* LiGaGe2N4 (space group I-42m, no. 121): HSE ΔE_f -0.39 eV/atom
* (1 0 0) MgB2C2 surface (space group Pbcn, no. 60): r²SCAN electron work function 2.66 eV
* MgTe (space group F-43m): DD-r²SCANH with spin-orbit coupling difference between the lowest direct and fundamental band gaps (E_dir − E_g) in DD-r2SCANH 0.00 eV
* LuHfN2 (space group I41/amd, no. 141): r²SCAN bulk modulus K 237 GPa
* YScTe2S2 (space group P1), (010) surface: r²SCAN surface formation energy 0.20 J/m²
* Ti3Nb3W2O16 (space group P-1): optB86b-vdW V/N 11.2 A^3/atom
* Mg4Sb2Te (space group R-3m), temperature: 300, bands: hse06, carriers: electrons, doping: 19: phonons at Γ and the response to a field (r²SCAN) static dielectric constant used in AMSET 33.7, effective phonon energy for polar optical scattering 23 meV
* Si2(CN2)N2 (space group Cmc21): r²SCAN+rVV10 theoretical electronic band gap 4.76 eV